Computed values

| crystal | symmetry | system | method | mean atomic volume [Å³/atom] |
|---|---|---|---|---|
| Al6Mg2N | #225 | - | PET-MAD-S 1.6 (machine-learned potential) | 15.9 |
| CuIr6Ti5 | #71 | - | DFT (r2SCAN) | 14.6 |
| As2BrClSr4 | #2 | - | hybrid DFT (HSE06) | 31.9 |
| Ta7Ni | Im-3m | +2.25% biaxial strain in the (110) plane | EAM (force field) | 17.6 |
| Ag2MnPt | #123 | pressurized to 2.5 GPa | DFT (r2SCAN) | 15.9 |
| Al4AsN2P | #156 | pressurized to 10 GPa | DFT (r2SCAN) | 13.6 |
| MnNb5 | #123 | +2% uniaxial deformation along [100] | DFT (r2SCAN) | 16.8 |
| SnSc2Se2Te2 | C2 | C2 order | hybrid DFT (HSE06) | 28.3 |
| BaPtO3 | P63/mmc | - | WC | 15.2 |
| GeIr2Zn | #225 | - | vdW-DF2 | 15.7 |
| Hf3Ti2Se7Te3 | P3m1 | - | rev-vdW-DF2 | 25.0 |
| AgCu3Si4Zr2 | #21 | - | DFT (r2SCAN) | 14.9 |